| compound | symmetry | system | experiment | theory | remark | formation energy from the elements [eV/atom] |
|---|---|---|---|---|---|---|
| In2SeS | R3m | - | - | LDA | doubtful: it includes the strain energy of another functional's geometry | -0.56 |
| NbMoSe4 | Cm, no. 8 | sheet, 1 ML | - | rev-vdW-DF2 | - | -0.68 |
| TiN | - | - | formation enthalpy = -338 kJ/mol (cubic, 298 K) | PBE | - | -1.74 |
| Ti3TaNi2Al6 | P2/m, no. 10 | - | - | SevenNet-0 (machine-learned potential) | - | -0.51 |
| scheelite HfGeO4 | - | - | - | r²SCAN | doubtful: it includes the strain energy of another functional's geometry | -2.89 |
| GeHfSiO6 | P1, no. 1 | - | - | PBEsol | - | -2.64 |
| MgSiN2 | R-3m | - | - | r2SCAN+rVV10 | doubtful: it includes the strain energy of another functional's geometry | -1.20 |
| ScGaP2O8 | P-4, no. 81 | - | - | PBEsol | - | -2.51 |